Calculated properties

Mo8Co (I4/mmm, #139) / optB88-vdW (remark: doubtful: it includes the strain energy of another functional's geometry) / formation energy from the elements: 0.09 eV per atom
Ta2Sn2S7Se (P3m1) / rVV10 / formation energy from the elements: -0.73 eV per atom
Li2CdSnS4 (I-42m, #121) / PBEsol+D3(BJ) / formation energy from the elements: -1.03 eV per atom
Hf2VS4Te2 (Cm, #8) / r2SCAN+D3(BJ) / formation energy from the elements: -1.32 eV per atom
SnTiS3Te (P3m1, #156) / r2SCAN-L (remark: doubtful: it includes the strain energy of another functional's geometry) / formation energy from the elements: -0.78 eV per atom
ordered CdSe0.125Te0.875 (Pmm2, #25) / GGA-PBEsol / formation energy from the elements: -0.40 eV per atom
Mg6GaAl (P4/mmm) / LDA (remark: doubtful: it includes the strain energy of another functional's geometry) / formation energy from the elements: -0.05 eV per atom
Al4CN2O (I-42m, #121) / MS2 / formation energy from the elements: -1.37 eV per atom
U2Cu2In (P4/mbm, #127) / MACE-MPA-0 (machine-learned potential) (remark: not the ground state) / formation energy from the elements: 0.27 eV per atom
Li2HgBr4 (Aem2, #39) / GGA-PBEsol / formation energy from the elements: -1.17 eV per atom
Nb5Cu2 (I4/mmm, #139) / HSE06 / formation energy from the elements: 0.05 eV per atom
calcium peroxide (CaO2) (I4/mmm, #139) / RPA@r2SCAN / formation energy from the elements: -2.12 eV per atom [experiment: formation enthalpy = -659 kJ/mol, or -2.28 eV/atom (tetragonal)]
LuYAl6 (P4/mmm, #123) / LDA (remark: doubtful: it includes the strain energy of another functional's geometry) / formation energy from the elements: -0.46 eV per atom
MnFeCo3Ni3 (P4mm, #99) / SCAN (remark: doubtful: it includes the strain energy of another functional's geometry) / formation energy from the elements: -0.08 eV per atom
ScHTeSe (Cmc21, #36) / r2SCAN+D3(BJ) / formation energy from the elements: -1.00 eV per atom
Rh5Ag3 (Pmm2, #25) / OFR2 (remark: doubtful: it includes the strain energy of another functional's geometry) / formation energy from the elements: 0.28 eV per atom
cadmium hexafluorozirconate (CdZrF6) (R-3, #148) / MS-B86bl / formation energy from the elements: -3.04 eV per atom
NbNi2Al (P4/mmm, #123) / r²SCAN / formation energy from the elements: -0.45 eV per atom
Zr3VMoC5 (Cm, #8) / GGA-PBEsol / formation energy from the elements: -0.58 eV per atom
AgAu2PSe4 (I-42m, #121) / PET-MAD-S 1.6+D3(BJ) (machine-learned potential) / formation energy from the elements: 0.03 eV per atom
Sn5Se4 (I4/m, #87) / SevenNet-0 (machine-learned potential) / formation energy from the elements: -0.27 eV per atom
RhPtNiGa (F-43m) / PET-OMat-S (machine-learned potential) / formation energy from the elements: -0.36 eV per atom
In3Sc2P5 (R-3m, #166) / vdW-DF-cx (remark: doubtful: it includes the strain energy of another functional's geometry) / formation energy from the elements: -0.55 eV per atom
TiSnS2Se2 (P-3m1, #164) / rVV10 / formation energy from the elements: -0.79 eV per atom